Compound & Symmetry & Case & Method & Remark & Result \\
\hline
V$_{2}$NbTa$_{2}$C$_{5}$ & R$\bar{3}$m & N atom occupying a C lattice site (next to 3 Nb and 3 V), 1 out of 20 & rev-vdW-DF2 & doubtful: the cells may differ in a second way, such as a distortion that only some of them made, so their differences needn't come from the stated change & D(E) averaged from about 0.4 eV below to about 0.4 eV above E$_{F}$ 0.384 states/eV per atom \\
Y19ZrIn12 & C2 & - & DFT-PBEsol & - & D(E) averaged from about 0.4 eV below to about 0.4 eV above E$_{F}$ 0.982 states/eV per atom \\
CaNiSi3 & I4mm & neutral Ni vacancy, 25-atom cell & DFT (LDA) & - & D(E) averaged from about 0.4 eV below to about 0.4 eV above E$_{F}$ 0.309 states/eV per atom \\
RuFeIr$_{4}$ & Pmmm & - & DFT-PBEsol & - & D(E) averaged from about 0.4 eV below to about 0.4 eV above E$_{F}$ 1.008 states/eV per atom; near-E$_{F}$ spin polarization -0.57 %; largest atomic spin magnetic moment 2.138 μ_B \\